Calculated properties

r2SCAN on r2SCAN+rVV10 geometries gives HfS2(P-3m1):Ta_Hf 11.1%, 1.7×10²¹ cm⁻³ (layered crystal in bulk form, neutral dopant superlattice, r2SCAN+rVV10 cell parameters of the undoped host, SOC excluded) (remark: not checked against measurements) a mean energy of the minority-spin Ta d level in the conduction band relative to the VBM of 1.78 eV, a minimum energy of the minority-spin Ta d band within the conduction band, measured from the valence-band edge of 1.33 eV, a top of the minority-spin Ta d-derived conduction-band states, measured from the valence band maximum of 2.33 eV, an occupied fraction of the Ta d-derived minority-spin level inside the conduction band of 1.0 % and a share on Ta of the minority-spin Ta d level in the conduction band of 35 %.